Compound	Symmetry	Functional	Density ρ [g/cm^3]	Average nearest-neighbor distance ⟨d$_{NN}$⟩ [Å]	a-axis lattice constant [Å]	Lattice constant c [Å]	Average of the 8 shortest interatomic distances from the Rh site [Å]
Y$_{3}$RhZn$_{2}$	#123	r2SCAN	6.379	3.017	3.516	10.54	2.978